Computed values

* BaPdAgSb2 (space group I-4m2): r²SCAN+rVV10 real part ε1 of the complex permittivity for 633 nm light 1.0, imaginary part of the dielectric function at 633 nm 12
* Ba2Mg6Al3 (space group P-62m): r2SCAN real part ε1 of the complex permittivity for 633 nm light -2.3, imaginary part of the dielectric function at 633 nm 15
* TmCo3B2 (space group P6/mmm): r2SCAN real part ε1 of the complex permittivity for 633 nm light -1.6, imaginary part of the dielectric function at 633 nm 20
* Cs2BH4 (space group P2_1/m): r²SCAN+rVV10 real part ε1 of the complex permittivity for 633 nm light -0.01, imaginary part of the dielectric function at 633 nm 0.80
* PtCuGa (space group P3m1): r2SCAN real part ε1 of the complex permittivity for 633 nm light -2.4, imaginary part of the dielectric function at 633 nm 11
* Ba2Rh2GeSi (space group P4mm): r²SCAN+rVV10 real part ε1 of the complex permittivity for 633 nm light -0.19, imaginary part of the dielectric function at 633 nm 9.9
* Zr5Sn3P (space group P6_3/mcm): r2SCAN real part ε1 of the complex permittivity for 633 nm light 5.6, imaginary part of the dielectric function at 633 nm 22
* ordered Co3Ge0.5Si0.5 (space group P4/mmm): r2SCAN real part ε1 of the complex permittivity for 633 nm light 4.7, imaginary part of the dielectric function at 633 nm 28
* tetragonal platinum monoxide: r2SCAN real part ε1 of the complex permittivity for 633 nm light 11, imaginary part of the dielectric function at 633 nm 2.8
* Sr2In7Ge (space group P-4m2): r2SCAN real part ε1 of the complex permittivity for 633 nm light -0.06, imaginary part of the dielectric function at 633 nm 24
* Zr6IrSn (space group Pm-3): r2SCAN real part ε1 of the complex permittivity for 633 nm light -15, imaginary part of the dielectric function at 633 nm 30
* ScAgGe (space group P-62m): r2SCAN real part ε1 of the complex permittivity for 633 nm light 9.4, imaginary part of the dielectric function at 633 nm 20
* Y4Au3Si (space group Pmm2): r2SCAN real part ε1 of the complex permittivity for 633 nm light -4.5, imaginary part of the dielectric function at 633 nm 13
* CrMnCoGa (space group F-43m): r2SCAN real part ε1 of the complex permittivity for 633 nm light 12, imaginary part of the dielectric function at 633 nm 17
* dicobalt nitride (space group Pnnm): r2SCAN real part ε1 of the complex permittivity for 633 nm light -4.7, imaginary part of the dielectric function at 633 nm 27
* Ti2VPdN (space group P4/mmm): r2SCAN real part ε1 of the complex permittivity for 633 nm light 2.6, imaginary part of the dielectric function at 633 nm 27
* Ba3Rh2Sn4 (space group C2/m): r2SCAN real part ε1 of the complex permittivity for 633 nm light 2.4, imaginary part of the dielectric function at 633 nm 15
* Y2Pd3Cu2 (space group C2/m): r2SCAN real part ε1 of the complex permittivity for 633 nm light -4.8, imaginary part of the dielectric function at 633 nm 13
* Hf4GePN2 (space group P-6m2): r2SCAN real part ε1 of the complex permittivity for 633 nm light -0.90, imaginary part of the dielectric function at 633 nm 22
* ScSe2S (space group Cmcm): r²SCAN+rVV10 real part ε1 of the complex permittivity for 633 nm light -6.4, imaginary part of the dielectric function at 633 nm 3.1
* SrIrSn5 (space group P4/mmm): r2SCAN real part ε1 of the complex permittivity for 633 nm light -2.4, imaginary part of the dielectric function at 633 nm 26
* Y2Hf2Sn2N (space group I4/mmm): r2SCAN real part ε1 of the complex permittivity for 633 nm light 4.6, imaginary part of the dielectric function at 633 nm 16
* TiV3Ru4 (space group Pmmm): r2SCAN real part ε1 of the complex permittivity for 633 nm light 14, imaginary part of the dielectric function at 633 nm 35
* Nd2Re3B6 (space group C2/c): r2SCAN real part ε1 of the complex permittivity for 633 nm light 8.7, imaginary part of the dielectric function at 633 nm 21